Simulation summary

Formula & Symmetry & Case & Method & Energy in RPBE above the lower structure in its try's report [meV per atom] \\
\hline
cotunnite-type calcium difluoride & - & compare: structure & RPBE against the same structure & 60 \\
SnCdCa & P$\bar{6}$2m, hexagonal & compare: structure & RPBE against the same structure & 4 \\
CoP$_2$ (cobalt diphosphide) & Pnnm, orthorhombic & compare: structure & RPBE against the same structure & 34 \\
InPd$_2$Y & Fm$\bar{3}$m, cubic & compare: structure & RPBE against the same structure & 0.0 \\